Calculated properties

A neutral Nb vacancy in ScNbC2 (R-3m) (28-atom cell) was studied in r2SCAN, where its density of states within about 0.4 eV of the Fermi level equals 0.345 states/eV per atom. N substituting for C in zinc-blende SnC (F-43m) (1 in 16) was studied in PBE+D3(BJ) (remark: doubtful), where its net spin moment of the cell equals 0.008 μB and its largest spin moment on one atom equals 0.000 μB.